DFT results

crystal; symmetry; system; theory; remark; computed VBM–CBM gap [eV]
triclinic C9H6FeO8; P-1; at 0.5 GPa; r²SCAN0; -; 4.66
Sc3HfZn4; P4/mmm; -; GGA-PBEsol; -; 0.00
tetragonal RbKCu2C4; P-4m2; -; HSE; -; 3.28
monoclinic ScBi3Ru2O9; C2/m; -; HSE; doubtful: the run may have ended in a false, metastable or unconverged electronic or spin state; 0.00
orthorhombic Tl2Cu2STe; Amm2; -; PBE0; -; 1.56
B2Al4N5As; P3m1; -; HSE; -; 0.00
VPt2Ge; I4/mmm; -; PBEsol+DMFT; not the ground state; 0.00
orthorhombic InAl2Sb3; Imm2; -; HSE06@PBE; -; 1.40